DFT results

Q: What does r2SCAN (Freysoldt) give for V_O3 (threefold site) adjacent to La in HfO2 with Δμ(O) = −3.8 eV (remark: Fermi level 2 eV below the conduction edge)?
A: The energy of formation is 3.00 eV.